First-principles data

formula & space group & method & theoretical VBM–CBM gap [eV] \\
\hline
Cu3MgTe4 & No. 215 & DFT-r2SCAN & 0.00 \\